Q: What does PBEsol give for Au8Al (space group I4/mmm)?
A: The lattice constant a is 8.673 Å, the lattice constant c is 4.011 Å, the density is 17.64 g/cm³, the mean distance to the nearest neighbour is 2.827 Å and the shortest distance between two atoms is 2.808 Å.

Q: What does rVV10 give for a substitutional tantalum impurity at the mercury site (Ta(Hg)) in cinnabar-type HgO (16.7% Ta doping)?
A: The calculated gap between filled and empty levels is 0.000 eV.

Q: What does rMS-RPBEl give for AuSnSb (space group P2_13)?
A: The density of states within about 0.4 eV of the Fermi level is 0.368 states/eV per atom.

Q: What does PBEsol give for Sc4Nb4Bi3As (space group Amm2)?
A: The density of states within about 0.4 eV of the Fermi level is 0.718 states/eV per atom and the energy of mixing from ScNbBi and ScNbAs in the I4/mmm structure is 33.40 meV/atom.

Q: What does r²SCAN give for BaSrHg4 (space group F-43m)?
A: The lattice constant a is 8.874 Å, the density is 9.763 g/cm³, the mean distance to the nearest neighbour is 3.314 Å and the mean distance from Hg to its 6 nearest neighbours is 3.138 Å.

Task: estimate the r2SCAN+D3(BJ) result for RbNaIrF6 (space group P312).
Answer: largest spin moment on one atom 0.609 μB

Task: estimate the HSE06 result for a substitutional tin impurity at the bismuth site (Sn(Bi)) in BaBi2Al2O7 (space group R32) (site fraction 1/8).
Answer: calculated widest gap near the Fermi level 1.969 eV, calculated gap between filled and empty levels 1.930 eV, net spin moment of the cell 1 μB and largest spin moment on one atom 0.112 μB

Q: What does PBEsol+DMFT give for MnIr3Al2 (space group P-3m1)?
A: The calculated band gap is 0.0 eV.

Q: What does MACE-MPA-0 (machine-learned potential) give for Ba2ScO4 (space group I4/mmm)?
A: The elastic constant C44 is 31.02 GPa, the Poisson's ratio (Hill average) is 0.302, the longitudinal speed of sound in a polycrystal is 5.049 km/s, the transverse speed of sound in a polycrystal is 2.689 km/s and the elastic Debye temperature is 347.7 K.

Q: What does PBEsol give for the (010) surface of CrGa2Sb2 (space group Ibam) (11.7 Å film)?
A: The surface energy is 0.5 J/m².

Task: estimate the r²SCAN result for the (100) surface of In2Ga2S5Se (space group C2) (18.6 Å film) (remark: doubtful: the cells may differ in a second way, such as a distortion that only some of them made, so their differences needn't come from the stated change).
Answer: ionization potential 6.4 eV

Q: What does HSE06 give for YMnGe(101) surface (space group P4/nmm) (10.3 Å thick film) (remark: doubtful: it includes the strain energy of another functional's geometry)?
A: The surface energy is 1.7 J/m².

Q: What does HSE06 give for a lithium substitutional (Li(Ti)) (14-fold site) in omega-phase Ti (11.1% Li doping)?
A: The density of states within about 0.4 eV of the Fermi level is 0.746 states/eV per atom.

Task: estimate the r2SCAN+SOC result for a substitutional bismuth impurity at the germanium site (Bi(Ge)) in GeSi6C (space group Amm2) (site fraction 1/4).
Answer: substitution energy 2.0 eV

Q: What does HSE06 give for the (10-11) surface of CaBe2P2 (space group P-3m1) (8.7 Å film)?
A: The ionization potential is 4.2 eV.

Task: estimate the r2SCAN+D3(BJ)-ATM result for a substitutional iodine impurity at the chlorine site (I(Cl)) in CaYO2Cl (space group C2/m) (site fraction 1/6) (remark: doubtful: it includes the strain energy of another functional's geometry).
Answer: substitution energy 1.2 eV

Task: estimate the MACE-MPA-0 (machine-learned potential) result for a neutral Si-on-Sn antisite (site 2 of 2) in SnSiGe2 (space group Pmc21) (32-atom cell, from the pure elements).
Answer: formation energy 0.0 eV

Q: What does HSE06 give for the (110) surface of Cu2Al5 (space group I4/mmm) (9.9 Å film)?
A: The calculated band gap is 0.0 eV.

Task: estimate the PBEsol result for a neutral Nb vacancy (site 1 of 2) in HfNb2WN2 (space group P4mm) (24-atom cell).
Answer: density of states within about 0.4 eV of the Fermi level 0.602 states/eV per atom

Task: estimate the LDA result for a two-dimensional structure of H2CoO2 (space group P-3m1) (4 ML).
Answer: net magnetic moment 0.6 μB per atom

Task: estimate the PBEsol result for Y2PdAu3Zn10 (space group Cm).
Answer: density of states within about 0.4 eV of the Fermi level 0.367 states/eV per atom and energy of mixing from YAu2Zn5 and YPd2Zn5 in the Immm structure 1.550 meV/atom

Task: estimate the r²SCAN result for a neutral oxygen-site vacancy (V(O)) (next to 2 Hf) in Eu2Hf2O7 (space group Fd-3m) (44-atom supercell, elemental reference states) (remark: doubtful: it includes the strain energy of another functional's geometry).
Answer: formation energy 2.9 eV

Task: estimate the PBEsol result for DyY2PdIn5 (space group Amm2).
Answer: volume 23 Å³ per atom

Task: estimate the r²SCAN result for a substitutional iodine impurity at the selenium site (I(Se)) (next to 3 Mn and 1 Ti) in Mn2TiSe4 (space group P1) (site fraction 1/20).
Answer: density of states within about 0.4 eV of the Fermi level 0.351 states/eV per atom, spin polarisation near the Fermi level 65.17 %, net spin moment of the cell 50.99 μB and largest spin moment on one atom 4.484 μB